DFT results

O vacancy near the monoclinic-HfO2(001)/amorphous-SiO2 interface, 0.7 Å into the monoclinic HfO2 from interface 1, total charge +1, reaction: H in the O vacancy → the vacancy + H on a nearby anion by HISS (remark: one path at one site in one model; not checked against measurements) -> forward barrier 3.63 eV
Si dangling orbital (•Si≡Ge2O) in the near-interface region of HfO2/SiO2 on (001)-oriented Si0.75Ge0.25 strained to the Si lattice, 0.4 Å into the Si0.75Ge0.25 from interface 4, the lower (001) face of Si0.75Ge0.25 against SiO2, total charge 0, reaction: among the atoms of Si-Cl + H2O, a step that breaks Si-Cl and forms Si-O, Hf-Cl and Cl-H by RPBE (remark: one path at one site in one model; a more direct path may be much lower; the reactants have a lower arrangement; not checked against measurements) -> forward barrier 0.15 eV
C dangling bond (backed by three Si, a C adatom over a second-layer C) near the interface of nitrided SiO2 on the polar faces of 4H-SiC, 0.5 Å into the amorphous SiO2 from interface 1, the Si face, (0001), of 4H-SiC against nitrided SiO2, total charge 0, reaction: C• + H2 → C-H + H by HSE06 (remark: one path at one site in one model; this method missed its lab check) -> forward barrier 0.32 eV, reverse barrier 0.42 eV, reaction energy (final less initial state) -0.10 eV
a Si dangling bond (backed by two Si and one O) near the interface of SiO2 on Si(001), 1.2 Å into the Si from interface 1, total charge 0, reaction: Si-H + HF → Si-F + H2 by HISS (remark: one path at one site in one model; the reactants have a lower arrangement; not checked against measurements) -> forward barrier 1.13 eV, reaction energy (final less initial state) -1.30 eV
an O vacancy near the interface of SiO2 on Si0.75Ge0.25(001) strained to Si, 0.1 Å into the amorphous SiO2 from interface 1, total charge 0, reaction: Si-Si + H2O → Si-OH + H-Si by r2SCAN (remark: one path at one site in one model; not checked against measurements) -> forward barrier 1.54 eV, reverse barrier 2.69 eV, reaction energy (final less initial state) -1.14 eV
regular Hf-O bond near the a-HfO2/a-In2O3 interface, 2.0 Å into the amorphous HfO2 from interface 1, total charge 0, reaction: among the atoms of Hf-O + HF, a step that breaks In-O, In-O, In-O, In-O, In-O, Hf-O, Hf-O, Hf-F, Hf-O, Hf-O and Hf-F and forms In-O, In-O, In-O, In-O, Hf-O, Hf-O, Hf-F, Hf-F, Hf-O and Hf-O by HSE06 (remark: one path at one site in one model; a more direct path may be much lower; may include a change elsewhere in the stack; not checked against measurements) -> forward barrier 1.43 eV, reverse barrier 0.80 eV
an N vacancy near the interface of Si3N4 on the polar faces of GaN, 6.0 Å into the GaN from interface 2, the N face, (000-1), of GaN against Si3N4, total charge +1, reaction: the N vacancy + H2 → 2 H on its cations by HSE06 (remark: one path at one site in one model; the H2 is bound to the site; the start is hardly a minimum; not checked against measurements) -> forward barrier 0.03 eV, reaction energy (final less initial state) -1.83 eV
oxygen vacancy near the a-Al2O3/a-SiO2 interface, 0.6 Å into the amorphous Al2O3 from interface 1, total charge 0, reaction: the O vacancy + H2 → 2 H on its cations by HSE06 (remark: one path at one site in one model; not checked against measurements) -> forward barrier 0.71 eV, reverse barrier 1.85 eV, reaction energy (final less initial state) -1.14 eV
Si dangling bond with two Si and one O back bonds near the Si(001)/Al2O3 interface, 0.6 Å into the Si from interface 1, the upper (001) face of Si against Al2O3, total charge 0, reaction: Si-H → H in one of that atom's back bonds by RPBE (remark: one path at one site in one model; the same calculation in HSE06 missed its lab check) -> forward barrier 1.87 eV, reverse barrier 0.03 eV, reaction energy (final less initial state) 1.84 eV
oxygen vacancy near the a-HfO2/a-In3GaZn2O8 interface, 2.0 Å into the amorphous In3GaZn2O8 from interface 2, total charge +1, reaction: H in the O vacancy → the vacancy + H on a nearby anion by r2SCAN (remark: one path at one site in one model; may include a change elsewhere in the stack; an end point may not be fully relaxed; not checked against measurements) -> forward barrier 1.36 eV, reverse barrier 1.20 eV, reaction energy (final less initial state) 0.16 eV
near-interface oxygen vacancy at Al2O3/4H-SiC(0001), 0.8 Å into the amorphous Al2O3 from interface 1, the Si face, (0001), of 4H-SiC against Al2O3, total charge +1, reaction: H in the O vacancy → the vacancy + H on a nearby anion by r2SCAN (remark: one path at one site in one model; not checked against measurements) -> forward barrier 2.59 eV
oxygen vacancy near the a-Al2O3/a-InGaZn4O7 interface, 1.0 Å into the amorphous InGaZn4O7 from interface 1, total charge +2, reaction: H in the O vacancy + H on a nearby anion → the vacancy + H2 by HSE06 (remark: one path at one site in one model; not checked against measurements) -> forward barrier 0.91 eV, reverse barrier 0.60 eV, reaction energy (final less initial state) 0.31 eV
a Si dangling bond (backed by two Si and one O) near the interface of HfO2/SiO2 on Si(001), 0.6 Å into the Si from interface 1, the upper (001) face of Si against SiO2, total charge 0, reaction: Si-H + H2O → Si-OH + H2 by RPBE (remark: one path at one site in one model; not checked against measurements) -> forward barrier 3.10 eV
non-defective Si–O linkage near the a-SiO2/a-InGaZnO4 heterointerface (model 2), 2.1 Å into the amorphous SiO2 from interface 1, total charge 0, reaction: Si-O + a free H atom → Si• + H-O by RPBE (remark: one path at one site in one model; an end point may not be fully relaxed; a higher saddle may be missing; more than one step, with one saddle converged; not checked against measurements) -> forward barrier 0.70 eV
near-interface N dangling bond with two Si back bonds for Si3N4 on polar-oriented Al0.25Ga0.75N, 1.8 Å into the amorphous Si3N4 from interface 2, the N face, (000-1), of Al0.25Ga0.75N against Si3N4, total charge 0, reaction: among the atoms of N• + H2, a step that breaks N-H and N-H and forms N-Si, N-H and Si-H by HISS (remark: one path at one site in one model; a more direct path may be much lower; the dangling bond's spin starts on another atom; more than one step, with one saddle converged; not checked against measurements) -> forward barrier 2.44 eV
an O vacancy near the interface of Al2O3 on Ga-terminated GaAs(001), 1.1 Å into the amorphous Al2O3 from interface 1, the upper cation-terminated (001) face of GaAs against Al2O3, total charge +1, reaction: H in the O vacancy → the vacancy + H on a nearby anion by HSE06 (remark: one path at one site in one model; not checked against measurements) -> forward barrier 1.40 eV, reverse barrier 0.74 eV, reaction energy (final less initial state) 0.66 eV
an O vacancy near the interface of amorphous HfO2 on amorphous InGaZn4O7, 2.9 Å into the amorphous InGaZn4O7 from interface 2, total charge +1, reaction: H in the O vacancy → the vacancy + H on a nearby anion by HISS (remark: one path at one site in one model; an end point may not be fully relaxed; may include a change elsewhere in the stack; more than one step, with one saddle converged; not checked against measurements) -> forward barrier 1.30 eV, reverse barrier 0.78 eV
oxygen vacancy near the a-Al2O3/a-InGaZnO4 interface, 2.5 Å into the amorphous InGaZnO4 from interface 2, total charge +2, reaction: H in the O vacancy + H on a nearby anion → the vacancy + H2 by r2SCAN (remark: one path at one site in one model; an end point may not be fully relaxed; the reactants have a lower arrangement; not checked against measurements) -> forward barrier 0.97 eV, reaction energy (final less initial state) 0.15 eV
a regular Si-N bond near the interface of Si3N4 on Si(001), 0.5 Å into the Si from interface 1, total charge 0, reaction: Si-N + H2O → Si-OH + H-N by HISS (remark: one path at one site in one model; the start is hardly a minimum; not checked against measurements) -> forward barrier 0.06 eV, reaction energy (final less initial state) -0.78 eV
As dangling bond with one As, one Ga and one In back-bond near the Al2O3/As-terminated In0.5Ga0.5As(001) interface, 1.4 Å into the In0.5Ga0.5As from interface 2, the lower As-terminated (001) face of In0.5Ga0.5As against Al2O3, total charge +1, reaction: As-H + H in a bond of the channel → bare As + H2 by HISS (remark: one path at one site in one model; the bonds that change differ from those named; an end point may not be fully relaxed; more than one step, with one saddle converged; the reactants have a lower arrangement; not checked against measurements) -> forward barrier 2.03 eV
a regular Si-O bond near the interface of SiO2 on the polar faces of Al0.25Ga0.75N, 1.6 Å into the amorphous SiO2 from interface 1, the metal face, (0001), of Al0.25Ga0.75N against SiO2, total charge 0, reaction: Si-O + H2 → Si-H + H-O by RPBE (remark: one path at one site in one model; may include a change elsewhere in the stack; not checked against measurements) -> forward barrier 1.24 eV, reverse barrier 1.58 eV, reaction energy (final less initial state) -0.34 eV
oxygen vacancy near the a-Al2O3/a-InGa3Zn2O8 interface, 5.1 Å into the amorphous Al2O3 from interface 2, total charge 0, reaction: the O vacancy + H2 → 2 H on its cations by HISS (remark: one path at one site in one model; the reactants have a lower arrangement; not checked against measurements) -> forward barrier 0.88 eV, reaction energy (final less initial state) -1.19 eV
a Si dangling bond (backed by three Si) near the interface of HfO2 on Si(001), 0.7 Å into the Si from interface 2, the lower (001) face of Si against HfO2, total charge 0, reaction: Si• + HCl → Si-Cl + H by RPBE (remark: one path at one site in one model; the released atom ends up bonded, not free; not checked against measurements) -> forward barrier 0.00 eV
a Ge dangling bond (backed by three Ge) near the interface of GeO2 on Ge(001) (model 2), 2.3 Å into the Ge from interface 1, total charge 0, reaction: Ge• + H2 → Ge-H + H by r2SCAN+rVV10 (remark: one path at one site in one model; the released atom ends up bonded, not free; not checked against measurements) -> forward barrier 1.11 eV
Si(001)/Si4O5N2 interface, Si dangling bond (backed by three Si, a centre of the Pb family) near the interface, 0.9 Å into the Si from interface 1, total charge 0, reaction: Si-H → bare Si + H on a nearby anion by HISS (remark: one path at one site in one model; the bonds that change differ from those named; the same calculation in HSE06 missed its lab check) -> forward barrier 2.19 eV, reverse barrier 1.05 eV, reaction energy (final less initial state) 1.14 eV
oxygen vacancy near the a-Al2O3/a-In3GaZn2O8 interface, 5.1 Å into the amorphous Al2O3 from interface 2, total charge +1, reaction: H in the O vacancy → the vacancy + H on a nearby anion by HISS (remark: one path at one site in one model; not checked against measurements) -> forward barrier 2.49 eV, reverse barrier 0.85 eV, reaction energy (final less initial state) 1.64 eV
an N vacancy near the interface of SiO2 on the polar faces of GaN, 5.9 Å into the GaN from interface 2, the N face, (000-1), of GaN against SiO2, total charge +2, reaction: H in the N vacancy → the vacancy + H on a nearby anion by HISS (remark: one path at one site in one model; not checked against measurements) -> forward barrier 2.53 eV, reverse barrier 1.48 eV, reaction energy (final less initial state) 1.05 eV
threefold-coordinated Ga atom with one dangling bond and three N neighbours, near the interface between Al2O3 and Al0.25Ga0.75N(0001), 0.9 Å into the Al0.25Ga0.75N from interface 1, the Ga face, (0001), of Al0.25Ga0.75N against Al2O3, total charge 0, reaction: Ga• + H2 → Ga-H + H by HSE06 (remark: one path at one site in one model; not checked against measurements) -> forward barrier 0.67 eV
near-interface oxygen vacancy in the Al2O3/In-terminated InP(001) stack, 0.1 Å into the amorphous Al2O3 from interface 1, the upper cation-terminated (001) face of InP against Al2O3, total charge +1, reaction: H in the O vacancy → the vacancy + H on a nearby anion by HSE06 (remark: one path at one site in one model; not checked against measurements) -> forward barrier 1.33 eV
threefold-coordinated Si atom bonded to two Si and one O, close to the interface of Hf0.5Zr0.5O2/SiO2 on Si(001), 0.6 Å into the Si from interface 1, the upper (001) face of Si against SiO2, total charge 0, reaction: Si• + H2 → Si-H + H by LC-ωPBE (remark: one path at one site in one model; the released atom ends up bonded, not free; the same calculation in HSE06 missed its lab check) -> forward barrier 1.10 eV, reverse barrier 0.90 eV, reaction energy (final less initial state) 0.20 eV
SiO2 on Si0.5Ge0.5(001) strained to Si, Si dangling bond (backed by two Si and one Ge, a centre of the Pb family) near the interface, 0.9 Å into the Si0.5Ge0.5 from interface 1, total charge 0, reaction: Si• + H2 → Si-H + H by HISS (remark: one path at one site in one model; the released atom ends up bonded, not free; the reactants have a lower arrangement; the same calculation in HSE06 missed its lab check) -> forward barrier 1.07 eV